DFT results

* α-cristobalite SiO₂(101) at a surface chlorine coverage of 4.9 nm⁻², C atom (in C2H6Ga; bonded to 3 H and Ga; one of 2 alike) of reacted GaMe3 (split into C2H6ClGa (with Cl from the slab, with no bond to the surface) and CH3 (on Si)), θ = 0.61 nm⁻²: PBEsol ΔSCF on r2SCAN+rVV10 geometries (remark: not checked against measurements; other products may be lower) C 1s XPS chemical shift vs. gas-phase Ga(CH3)3 (C bonded to 3 H and Ga) -0.11 eV